* InGa<sub>5</sub>AsP<sub>2</sub>Sb<sub>3</sub> (space group Cm, #8): HSE06 (remark: doubtful: it includes the strain energy of another functional's geometry) ΔH<sub>mix</sub> relative to InGa<sub>5</sub>As<sub>3</sub>Sb<sub>3</sub> (Cm) and InGa<sub>5</sub>P<sub>3</sub>Sb<sub>3</sub> (Cm) -0.530 meV/atom